Computed values

Compound  Symmetry  Method  Result  experiment
InRhI6  C2  r2SCAN+rVV10  electron m* at 6° relative to [101] 0.81 m₀; conduction-band effective mass along b 1.4 m₀; electron m* at 6° relative to [10−1] 4.8 m₀  -
C6H10ClN3  C2/c  r2SCAN+rVV10  NN H–N separation 1.02 angstrom; NN C–H separation 1.08 angstrom; NN C–N separation 1.33 angstrom; NN H–Cl separation 1.99 angstrom  -
FrBiPo2  R-3m  r2SCAN+rVV10  effective hole mass parallel to the ab plane 0.68 m₀; m_h* (∥ c) 2.5 m₀  -
Na2TlReCl8  P2/m  r2SCAN+rVV10  cell volume per atom 26 Å^3/atom  -
HgSb4S8  C2/c  hybrid DFT (HSE06)  calculated smallest valence-to-conduction band separation at the same k-point 1.85 eV; calculated energy gap including spin-orbit interaction 1.70 eV; calculated min. direct gap (incl. SOC) 1.81 eV  band gap 1.6 eV (295 K, p-type)
FrMn2O4  P-1  r2SCAN+U  net magnetization 0.0 μB/atom  -
Sc2RhCu  Pmma  DFT (r2SCAN)  calculated energy band gap 0.0 eV  -
La2Bi  I4/mmm  r2SCAN+rVV10  distance between nearest lanthanum atoms 3.29 angstrom; NN La–Bi separation 3.39 angstrom  -
IrPdAs  P4/nmm  DFT (r2SCAN)  Ir 5d electron count per atom (filled states) 7.9; centroid of the occupied Ir 5d PDOS (E_F = 0) -3.52 eV; Pd 4d electron count per atom (filled states) 9.3; centroid of the occupied Pd 4d PDOS (E_F = 0) -2.74 eV; As 4s electron count per atom (filled states) 1.6; centroid of the occupied As 4s PDOS (E_F = 0) -12.55 eV  -
KSr2OsO5  Immm  DFT (r2SCAN)  m_e* 1.90 m₀  -
SrY8  Fmmm  DFT (r2SCAN)  Y 4d electron count per atom (filled states) 2.1; centroid of the occupied Y 4d PDOS (E_F = 0) -0.91 eV  -
Ti4MnRu3  P4/mmm  DFT (r2SCAN)  ratio of absorption cross-section to particle volume for a small sphere suspended in water at wavelengths of 400 to 700 nm 7.8 μm²/μm³; ratio of absorption cross-section to particle volume for a small sphere suspended in water at wavelengths of 700 to 1350 nm 3.8 μm²/μm³  -